{"formula": "intermetallic Ti₂TaRuAl₄", "sg": "Pmm2, orthorhombic", "case": "neutral titanium-on-tantalum antisite defect, 32-atom cell, from the pure elements", "xc": "PBEsol", "formation enthalpy [eV]": -0.5}
{"formula": "Nb3Mo3Al2C4", "sg": "P3m1", "case": "neutral Mo vacancy (site 1 of 3), 48-atom cell, from the pure elements", "xc": "r2SCAN", "formation enthalpy [eV]": 0.9}
{"formula": "intermetallic Ca₃Pt₇Al₂", "sg": "C2/m, monoclinic", "case": "neutral calcium vacancy (20-fold site), 36-atom cell, from the pure elements", "xc": "PBEsol", "formation enthalpy [eV]": 2.7}
{"formula": "Ta3Mo2", "sg": "R-3m", "case": "neutral Mo vacancy, 35-atom cell, Ta-rich", "xc": "r2SCAN+D3(BJ)", "formation enthalpy [eV]": 3.3}
{"formula": "CdO", "sg": "I4/m", "case": "neutral O vacancy, 24-atom cell, Cd-rich", "xc": "optB86b-vdW", "remark": "doubtful: it includes the strain energy of another functional's geometry", "formation enthalpy [eV]": 0.4}
{"formula": "YZrMo4", "sg": "F-43m", "case": "neutral Y vacancy, 24-atom cell, from the pure elements", "xc": "LDA", "remark": "doubtful: it includes the strain energy of another functional's geometry", "formation enthalpy [eV]": 5.5}
{"formula": "intermetallic Fe₄Pt₃Ni₅", "sg": "Amm2, orthorhombic", "case": "neutral platinum vacancy (next to 6 Fe and 6 Ni), 24-atom cell, from the pure elements", "xc": "PBEsol", "remark": "doubtful: it relaxed to a cell whose proportions differ from the given one's by over 8%", "formation enthalpy [eV]": 2.8}
{"formula": "intermetallic ZrMnZn₄", "sg": "F4̄3m, cubic", "case": "neutral manganese-on-zinc antisite defect, 24-atom cell, from the pure elements", "xc": "r2SCAN+rVV10", "remark": "doubtful: it includes the strain energy of another functional's geometry", "formation enthalpy [eV]": -0.2}
{"formula": "intermetallic Ru₃PdAl₄", "sg": "Pmmm, orthorhombic", "case": "neutral ruthenium-on-aluminum antisite defect (next to 6 Al and 8 Ru), 32-atom cell, from the pure elements", "xc": "HSE06", "remark": "doubtful: it includes the strain energy of another functional's geometry", "formation enthalpy [eV]": 3.1}
{"formula": "intermetallic Mg₂NiAl₃", "sg": "P6₃/mmc, hexagonal", "case": "neutral magnesium vacancy, 36-atom cell, from the pure elements", "xc": "HSE06", "remark": "doubtful: it includes the strain energy of another functional's geometry", "formation enthalpy [eV]": 1.4}
{"formula": "Hg3Zn5Te8", "sg": "Cm", "case": "neutral Te vacancy (site 3 of 6), 32-atom cell, from the pure elements", "xc": "optPBE-vdW", "remark": "doubtful: it includes the strain energy of another functional's geometry", "formation enthalpy [eV]": 2.6}
{"formula": "Ca₂Ir₃Si (calcium iridium silicide)", "sg": "R3̄m, rhombohedral", "case": "neutral silicon vacancy, 24-atom cell, from the pure elements", "xc": "r2SCAN", "formation enthalpy [eV]": 3.4}